Computed values

DFT (r2SCAN) gives Fr2SrNb2O7 in C2/m an average Bader volume of Fr of 36.3 Å³, an average Bader volume of Sr of 16.0 Å³, an average Bader volume of Nb of 9.0 Å³ and an average Bader volume of O of 14.0 Å³. r2SCAN+rVV10 predicts that CsAuPSe2S in C2/m has an average Bader volume of Cs of 35.9 Å³, an average Bader volume of Au of 31.1 Å³, an average Bader volume of P of 13.1 Å³, an average Bader volume of Se of 30.1 Å³ and an average Bader volume of S of 33.5 Å³. r2SCAN+rVV10 predicts that TaC2H6TeCl5 in Cmc21 has an average Bader volume of Ta of 11.4 Å³, an average Bader volume of C of 12.1 Å³, an average Bader volume of H of 6.4 Å³, an average Bader volume of Te of 33.0 Å³ and an average Bader volume of Cl of 30.5 Å³. DFT (r2SCAN) predicts that La5In2 in C2/c has an average Bader volume of La of 31.3 Å³ and an average Bader volume of In of 39.1 Å³.